Within PBE+U, Ba$_{2}$CaV$_{2}$O$_{7}$ (space group Cmc2$_{1}$, No. 36) is found to have a net spin moment of 0.00 μB per atom.
Within r2SCAN+SOC, MnCu$_{3}$Zn$_{4}$ (space group P4/mmm, No. 123) (-0.75% biaxial strain in the (100) plane) is found to have a net spin moment of 0.39 μB per atom.
Na$_{3}$ReH$_{6}$ (space group Fm-3m, No. 225) was studied in GGA-PBEsol, where its net spin moment equals 0.20 μB per atom.
Within r²SCAN, Pd$_{3}$NiAu$_{2}$ (space group P4/mmm, No. 123) (spins alternating (001) planes) is found to have a net spin moment of 0.00 μB per atom.